Computed values

At the GGA-PBEsol level, Zn3Si [P63/mmc] (fixed Cu3Si cell) shows an electronic density of states near the Fermi level (within about 0.2 eV) of 0.309 states/eV per atom.
According to HSE06, ordered Sn0.1Si0.3Ge0.6 [Cm] has a shortest Si–neighbor distance in the first coordination shell of 2.398 Å and a longest center-to-vertex distance in the Si coordination polyhedron of 2.583 Å.
At the OFR2 level, BaPtSi3 [I4mm] shows a cell volume per atom of 19.4 Å³ per atom.
According to r²SCAN, Ca3SeSi2C [Cmmm] has a calculated density of 2.301 g/cc, a mean nearest-neighbor separation of 2.368 Å, a cell parameter a of 6.024 Å, a unit cell dimension b of 12.77 Å, a unit cell dimension c of 5.015 Å and an average C nearest-neighbor distance of 1.757 Å.
According to CAM-B3LYP, BeTe [F-43m] (-0.75% uniaxial strain along [110]) has a computed bandgap energy of 5.43 eV. Measurements on unstrained BeTe (zinc blende, F-43m) find a band gap of 2.8 eV (300 K, indirect, optical reflection).
According to r²SCAN+rVV10, Ge2Sc2S2Te3 [R3m] has a formation energy from the elements of -0.95 eV atom⁻¹.
At the r²SCAN+D3(BJ) level, PtTiTe3S [P3m1] (fixed PtPdTe3S cell) (remark: without LO-TO splitting) shows a highest-frequency Γ mode without LO–TO splitting of 236 cm^-1.
At the r²SCAN0 level, GaBNP [Pmc21] shows a computed direct band gap of 2.349 eV.